Task: estimate the DFT-r2SCAN result for ordered ZrTa0.5Nb0.5Ge (P-4m2, #115).
Answer: ΔHf -0.74 eV atom⁻¹

Q: What does DFT-PBEsol give for CdNa2GeSe3S (Cm, #8)?
A: The ΔHf is -0.71 eV atom⁻¹.

Task: estimate the LAK result for In2Al3P4Sb (R3m) (remark: doubtful: it includes the strain energy of another functional's geometry).
Answer: ΔHf -0.47 eV atom⁻¹

Q: What does SCAN give for ordered LaSb0.25As0.75 (Pm-3m, #221) (remark: doubtful: it includes the strain energy of another functional's geometry)?
A: The ΔHf is -1.64 eV atom⁻¹.